| Crystal | Case | Theory | Remark | Result |
|---|---|---|---|---|
| gas-phase reaction La(iPr)3 → LaH(iPr)2 + propene | - | PBE0-D3(BJ) | not checked against measurements | ΔH(298 K) of reaction 119.6 kJ mol⁻¹; entropy of reaction, ΔS_rxn (T = 298 K, P = 1 bar) 180 J/(mol K) |
| gas-phase oxidative addition Rh(Me-amd)(CO) + Si2H6 → Rh(Me-amd)(SiH3)2(CO) | Me-amd: N,N'-dimethylacetamidinate | ωB97M-V//ωB97X-D3(BJ) | this method missed its lab check on transition metals' reaction enthalpies; the bond is only partly broken in the product | molar reaction enthalpy Δ_rH at T = 298 K -206.6 kJ mol⁻¹; reaction Gibbs energy Δ_rG at 100 °C and 1 bar -139.2 kJ mol⁻¹; reaction Gibbs energy Δ_rG at 200 °C and 1 bar -120.9 kJ mol⁻¹; reaction Gibbs energy Δ_rG at 300 °C and 1 bar -102.7 kJ mol⁻¹; reaction Gibbs energy Δ_rG at 400 °C and 1 bar -84.7 kJ mol⁻¹ |
| gas-phase reaction between Si2H6 and SiH2 yielding the insertion product Si3H8 | - | PW6B95-D3(BJ)//ωB97X-D3(BJ) | - | molar reaction enthalpy Δ_rH at T = 298 K -238.3 kJ mol⁻¹ |
| gas-phase reaction Mg(OEt)2 + H2O → Mg(OH)(OEt) + EtOH | - | ωB97M(2)//PBE0-D3(BJ) | not checked against measurements | ΔH(298 K) of reaction 0.3 kJ mol⁻¹ |
| the gas-phase reaction SiCl2 → SiCl + Cl | - | optB88-vdW//PBE0-D3(BJ) | - | enthalpy change for the reaction at 298 K 429.5 kJ mol⁻¹ |
| the gas-phase silylation IrCp(CO)2 + SiH4 → Ir(SiH3)(CO)2 + CpH | - | ωB97M-V//ωB97X-D3(BJ) | not checked against measurements | molar reaction enthalpy Δ_rH at T = 298 K 151.3 kJ mol⁻¹; reaction Gibbs energy Δ_rG at 100 °C and 1 bar 134.0 kJ mol⁻¹; reaction Gibbs energy Δ_rG at 200 °C and 1 bar 129.4 kJ mol⁻¹; reaction Gibbs energy Δ_rG at 300 °C and 1 bar 124.9 kJ mol⁻¹; reaction Gibbs energy Δ_rG at 400 °C and 1 bar 120.5 kJ mol⁻¹ |
| the gas-phase reaction BiEt3 + NH3 → BiEt2(NH2) + C2H6 | - | ωB97M(2)//PBE0-D3(BJ) | not checked against measurements | ΔH(298 K) of reaction -9.2 kJ mol⁻¹ |
| gas-phase reaction SnCl3(NiPr2) → SnHCl3 + iPrN=CMe2 | - | PBE0-D3(BJ) | not checked against measurements | ΔH(298 K) of reaction 82.3 kJ mol⁻¹; entropy of reaction, ΔS_rxn (T = 298 K, P = 1 bar) 188 J/(mol K) |
| gas-phase reaction WCl5 + SiF(OSiH3)3 → WCl4F + SiCl(OSiH3)3 | second reactant: a molecular model of a fluoride; surface modeled: silica | PW6B95-D3(BJ)//ωB97X-D3(BJ) | not checked against measurements; strong spin-orbit coupling is left out | molar reaction enthalpy Δ_rH at T = 298 K 36.9 kJ mol⁻¹ |
| gas-phase reaction SiCl3(CH2CH2CH3) + Si(OH)(OSiH3)3 → Si(OSiH3)3(OSiCl2(CH2CH2CH3)) + HCl | second reactant: a molecular model of a lone silanol; surface modeled: silica | ωB97M-V//ωB97X-D3(BJ) | not checked against measurements | molar reaction enthalpy Δ_rH at T = 298 K -45.2 kJ mol⁻¹; reaction Gibbs energy Δ_rG at 100 °C and 1 bar -19.3 kJ mol⁻¹; reaction Gibbs energy Δ_rG at 200 °C and 1 bar -12.0 kJ mol⁻¹; reaction Gibbs energy Δ_rG at 300 °C and 1 bar -4.7 kJ mol⁻¹; reaction Gibbs energy Δ_rG at 400 °C and 1 bar 2.6 kJ mol⁻¹ |
| gas-phase reaction TeH(NEtMe) → TeH(NHMe) + C2H4 | - | CCSD(T)//PBE0-D3(BJ) | not checked against measurements | ΔH(298 K) of reaction 80.1 kJ mol⁻¹ |
| gas-phase reaction SiH3OCH(CH3)2 → SiHOCH(CH3)2 + H2 | - | r²SCAN+rVV10//PBE0-D3(BJ) | not checked against measurements | enthalpy change for the reaction at 298 K 190.0 kJ mol⁻¹ |
| the gas-phase reaction Zr(OEt)4 → ZrH(OEt)3 + MeCHO | - | r²SCAN-D4//PBE0-D3(BJ) | not checked against measurements | ΔH(298 K) of reaction 231.1 kJ mol⁻¹ |
| the gas-phase ligand exchange Ga(C2H5)3 + Al(CH3)3 → Ga(C2H5)2(CH3) + Al(C2H5)(CH3)2 | - | r²SCAN-D4//ωB97X-D3(BJ) | not checked against measurements | molar reaction enthalpy Δ_rH at T = 298 K 3.3 kJ mol⁻¹ |
| gas-phase reaction Ir(CH2CHCH2)(CO)3 → Ir(CO)3 + CH2CHCH2 | - | r²SCAN+rVV10//PBE0-D3(BJ) | not checked against measurements | enthalpy change for the reaction at 298 K 248.8 kJ mol⁻¹ |
| the gas-phase reaction Al(CH3O)I2 → AlHI2 + HCHO | - | r²SCAN-D4//PBE0-D3(BJ) | not checked against measurements | enthalpy change for the reaction at 298 K 222.7 kJ mol⁻¹ |
| gas-phase reaction CH3CH(CH3)NCHCHNH → CH3CHNCHCHNH + CH3 | - | rev-vdW-DF2//PBE0-D3(BJ) | - | enthalpy change for the reaction at 298 K 280.3 kJ mol⁻¹ |
| the gas-phase reaction SiH3(NMe2) + NH3 → SiH3(NH2) + HNMe2 | - | ωB97M-V//PBE0-D3(BJ) | not checked against measurements | ΔH(298 K) of reaction 3.6 kJ mol⁻¹; ΔG_rxn at 298 K and 1 bar -1 kJ mol⁻¹; ΔG_rxn at 500 K and 1 bar -5 kJ mol⁻¹; ΔG_rxn at 700 K and 1 bar -8 kJ mol⁻¹ |
| gas-phase reaction GaMe2Cl + H2O → GaMe2(OH) + HCl | - | CCSD(T)//PBE0-D3(BJ) | not checked against measurements | ΔH(298 K) of reaction 61.6 kJ mol⁻¹ |
| gas-phase oxidative addition Rh(C2H4)Cp + HI → RhH(C2H4)CpI | - | PBE0-D3(BJ)//ωB97X-D3(BJ) | the same calculation in ωB97M-V missed its lab check on transition metals' reaction enthalpies | molar reaction enthalpy Δ_rH at T = 298 K -180.7 kJ mol⁻¹ |
| gas-phase reaction between HfCl4 and SiF2 yielding the insertion product Hf(SiClF2)Cl3 | - | ωB97M-V//ωB97X-D3(BJ) | this method missed its lab check on transition metals' reaction enthalpies; the bond is only partly broken in the product | molar reaction enthalpy Δ_rH at T = 298 K -14.6 kJ mol⁻¹; reaction Gibbs energy Δ_rG at 100 °C and 1 bar 42.5 kJ mol⁻¹; reaction Gibbs energy Δ_rG at 200 °C and 1 bar 58.5 kJ mol⁻¹; reaction Gibbs energy Δ_rG at 300 °C and 1 bar 74.4 kJ mol⁻¹; reaction Gibbs energy Δ_rG at 400 °C and 1 bar 90.2 kJ mol⁻¹ |
| gas-phase reaction BH2(OiPr) → BH3 + Me2CO | - | ωB97M(2)//PBE0-D3(BJ) | not checked against measurements | ΔH(298 K) of reaction 205.1 kJ mol⁻¹ |
| gas-phase reaction Si(CH3)3(N(CH3)2) + SiH3NHSiH3 → Si(CH3)3(N(SiH3)2) + HN(CH3)2 | second reactant: a molecular model of an imide bridge; surface modeled: silicon nitride | PBE0-D3(BJ)//ωB97X-D3(BJ) | not checked against measurements | molar reaction enthalpy Δ_rH at T = 298 K -21.0 kJ mol⁻¹ |
| vapor-phase ligand metathesis of TiBr4 with SiH2Cl2 giving TiBr3Cl and SiH2BrCl | - | r²SCAN-D4//ωB97X-D3(BJ) | not checked against measurements | molar reaction enthalpy Δ_rH at T = 298 K 5.6 kJ mol⁻¹ |